Simulation summary

DFT-r2SCAN gives S solute in the Σ19 (331)/[1-10] symmetrical tilt grain boundary of fcc Cu (substituting for Cu 1.8 Å from the boundary plane, one solute atom per 1.11 nm²) (remark: this method missed its lab check) a segregation energy ΔE_seg from a bulk Cu substitutional site (negative if bound) of -0.44 eV.